Computed values

nickel gold telluride (NiAuTe) in Pnma was studied in r2SCAN+rVV10, where its calculated E_gap equals 0.00 eV.
Within HSE06, MnAl2O5 in Cc is found to have a calculated E_gap of 3.05 eV.
BaMn2PSb in I4mm was studied in r2SCAN, where its calculated E_gap equals 0.42 eV.
As2CCa5 in P21/c was studied in r2SCAN, where its calculated E_gap equals 0.34 eV.
Within r2SCAN, lanthanum vanadium oxide (La3V4O12) in I4/mmm is found to have a calculated E_gap of 0.00 eV.
platinum sulfide (Pt3S2) in R32 was studied in r2SCAN+rVV10, where its calculated E_gap equals 0.00 eV.
Within r2SCAN+U, RbFeMo2O8 (rubidium iron molybdate) in P-3 is found to have a calculated E_gap of 2.96 eV.
Within HSE06+D3, copper selenide (Cu2Se3) in Cmc21 is found to have a calculated E_gap of 0.00 eV.